First-principles data

[DFT (r2SCAN)] YAuO (P4/nmm), (100) slab, 7.6 Å film: ionization energy = 4.01 eV
[DFT (r2SCAN)] CdHgSSe (P3m1), (11-20) slab, 6.3 Å film: ionization energy = 6.02 eV
[r²SCAN+D3(BJ)] CdSnSeTe (R3m), two-dimensional crystal, 1 layer (remark: doubtful): ionization energy = 4.77 eV
[DFT (PBEsol)] TiGa2F8 (C2/m), (010) surface, 6.9 Å film: ionization energy = 7.67 eV
[HSEsol] ordered MgS0.2Te0.8 (I-4m2), (100) slab, 4.5 Å film (remark: doubtful: the cells may differ in a second way, such as a distortion that only some of them made, so their differences needn't come from the stated change): ionization energy = 6.11 eV
[DFT (r2SCAN)] SrScCuSSe2 (Cmcm), (110) surface, 7.5 Å film: ionization energy = 4.87 eV
[DFT (PBEsol)] BaCaCdSb2 (Cmc21), (100) slab, 9.4 Å film: ionization energy = 3.81 eV
[rVV10] Hf2SnSSe5 (Cm), sheet, 1 layer: ionization energy = 5.98 eV